At the r²SCAN+rVV10 shifted to the HSE06 gap level, C16H16N2O10Zn [P1] shows a threshold energy for direct absorption of 1 per micrometer of 4.21 eV, a calculated E_onset − Eg of 0.19 eV, a threshold energy for direct absorption of 10 per micrometer of 4.59 eV, a linear absorption coefficient (direct transitions, 589 nm) of 0.00 per μm and a η_max of an ideal 0.5 μm thick solar cell (direct transitions only) of 0.0 %.
At the r²SCAN+U level, KYbFeO3 [Cmcm, orthorhombic] shows an effective mass of electrons along the crystallographic a axis of 4.9 mₑ.